Calculated properties

Task: estimate the RPBE on rescaled r2SCAN geometries result for F trapped at a vacancy in Zr [P63/mmc] (remark: not checked against measurements).
Answer: log10 of the vacancy concentration per host atom required to trap 50% of the F at 100 °C -8.9, log10 of the vacancy concentration per host atom required to trap 50% of the F at 400 °C -5.3 and log10 of the vacancy concentration per host atom required to trap 50% of the F at 800 °C -3.6

Q: What does r²SCAN give for fluorine trapped by the aluminum vacancy in AlTi₂N [P6₃/mmc] (remark: not checked against measurements)?
A: The log10 of the vacancy concentration per host atom required to trap 50% of the F at 100 °C is -28.0, the log10 of the vacancy concentration per host atom required to trap 50% of the F at 400 °C is -15.8 and the log10 of the vacancy concentration per host atom required to trap 50% of the F at 800 °C is -10.1.

Q: What does r²SCAN give for fluorine trapped by the silicon vacancy in NiSi₂ [Fm-3m] (remark: not checked against measurements)?
A: The log10 of the vacancy concentration per host atom required to trap 50% of the F at 100 °C is -17.2, the log10 of the vacancy concentration per host atom required to trap 50% of the F at 400 °C is -10.0 and the log10 of the vacancy concentration per host atom required to trap 50% of the F at 800 °C is -6.7.